Calculations on the reaction O-SiH2I* + H → O-SiH2* + HI (ligand's removal by a hydrogen atom; following O-H* + SiH2I2 → O-SiH2I* + HI; the grafted Si is bonded to one O of the surface) on OH-terminated α-cristobalite SiO2(101) with 4.9 OH nm⁻² as single silanols (computational cell spanning 1.63 nm^2) with HSE06-D3(BJ)//r2SCAN+rVV10 (remark: not checked against measurements; no saddle was found) yield an E_act (adsorbed reactants → TS) of 0.43 eV and an overall activation energy (maximum energy increase from any state to any later state, including desorption) of 0.46 eV.